Computed values

Crystal; Symmetry; experiment; Theory; Result
L21 MgNi2Sn; -; -; r2SCAN; "density ρ 7.58 g/cc; formation energy with respect to competing phases 14 meV/atom; cohesion energy 3.80 eV per atom; DOS at the Fermi level 0.48 per eV per atom"
K2Nb5O8; P4/mmm; -; r2SCAN; "density ρ 5.41 g/cc; formation energy with respect to competing phases 65 meV/atom; cohesion energy 6.16 eV per atom; DOS at the Fermi level 0.26 per eV per atom"
LaYB2O6; P-1; -; HSE06; calculated band gap E_g 6.7 eV
Sr2Si5N8; Pmn21; optical gap 4.4 eV (approximate, reflection spectrum); HSE06; calculated band gap E_g 4.5 eV